Simulation summary

* ScPt2Ag (space group I4/mmm): PET-MAD-S 1.6 (machine-learned potential) Voigt–Reuss–Hill shear modulus 69.03 GPa, E$_{Hill}$ 180.2 GPa, elastic constant C$_{11}$ 215.0 GPa, elastic constant C$_{12}$ 108.8 GPa, elastic constant C$_{13}$ 125.9 GPa, elastic constant C$_{33}$ 238.2 GPa
* ZrCu$_2$Sr$_2$Se$_5$ (space group C2/m): GGA-PBEsol (remark: without LO-TO splitting) top zone-centre optical mode 219 cm-1
* Bi$_2$Mg$_2$S$_4$BrCl (space group Cm): B3LYP+SOC calculated bandgap 2.9 eV
* Au$_2$Pt (space group P$\bar{3}$m1): r2SCAN+rVV10 N(E) within ~0.2 eV of E$_F$ 0.390 states/eV per atom, mean carrier speed at the Fermi energy 8.553 10⁵ m/s